Computed values

VMnIr2 intermetallic (space group P4/mmm) / PBEsol+SOC (remark: doubtful) / theoretical E_g 0.00 eV
Ta2W3Mo2 intermetallic (space group R-3m), ε_biax = +2% in the (0001) plane, all other strains zero / PBEsol / theoretical E_g 0.00 eV
ZrSnPt2Se8 (zirconium tin platinum selenide) (space group P1), -2% (001) biaxial strain / rev-vdW-DF2 / strain-induced change in total energy 5.439 meV/atom / mean biaxial stress (tension positive) -1.778 GPa
Zr3AlC (space group Pm-3m), -0.5% biaxial strain in the (001) plane / PET-OMat-S (machine-learned potential) / strain-induced change in total energy 0.820 meV/atom / mean biaxial stress (tension positive) -1.412 GPa
Al2SeSCl2 (space group Pm), -2.4% [010] uniaxial strain / HSE06+D3 / theoretical smallest direct gap 4.759 eV / median optical transition energy E_med 8.906 eV / strain-induced change in total energy 3.579 meV/atom / σ_uniaxial (tensile > 0) -1.917 GPa
W3MoCu2Al10 intermetallic (space group P4/mmm), ε_biax = +1% in the (001) plane, all other strains zero / TM (remark: doubtful: the average over energy may be far from the value at the Fermi level itself, and can even change the other way) / density of states N(E) averaged over approximately E_F ± 0.4 eV 0.170 states/eV per atom
NdRu2AsP (space group I4mm) / PBEsol / V/N 16.8 Å3/atom
Mo3Co3Pt2 (space group Pmm2) / HSE06 (remark: doubtful: it includes the strain energy of another functional's geometry) / ΔH_f -0.04 eV/atom
Sc4PSeS2 (space group P2/m) / PET-OMat-S (machine-learned potential) / lowest optical phonon frequency at Γ (imaginary shown as negative) 111.7 cm^-1
CaInVF6 (calcium indium vanadium fluoride) (space group P312) / r2SCAN / magnetic moment per atom 0.22 μB per atom
LuPd4 (space group I4/m) / PET-OMAD-S (machine-learned potential) (remark: without LO-TO splitting) / ω_max(Γ) 175 cm^-1
ScHf2Fe9 intermetallic (space group R-3m), -3% [0001] uniaxial strain / r2SCAN / density of states N(E) averaged over approximately E_F ± 0.4 eV 0.572 states/eV per atom / near-E_F spin polarization -7.01 % / highest spin moment of any atom 2.442 μ_B
InGaAl6Sb8 (indium gallium aluminum antimonide) (space group Cm) / r2SCAN / hole effective mass m_h* harmonically averaged over directions 0.196 m_0
Ba3ZnTaNbO9 (space group P3m1) / MACE-MPA-0 (machine-learned potential) / isotropic shear modulus μ (Hill approximation) 58.26 GPa / Young's modulus E in the Hill approximation 152.0 GPa / elastic constant C11 220.9 GPa / elastic constant C12 87.57 GPa / elastic constant C13 76.49 GPa / elastic constant C33 240.6 GPa
Ag2HgSiSeTe3 (space group Cm) / TASK (remark: doubtful) / effective mass of electrons 0.20 m_0
RuIr8 intermetallic (space group I4/mmm), +1.5% [100] uniaxial strain / PBEsol / V/N 14.1 Å3/atom